First-principles data

At the HSE level, Ge3Si6C (R3m, #160) shows an average DOS within approximately ±0.2 eV of the Fermi level of 0.026 states/eV per atom.

According to r2SCANh, Ba2Er2O5 (C2/m) has a magnetization M of 0.67 μ_B/atom.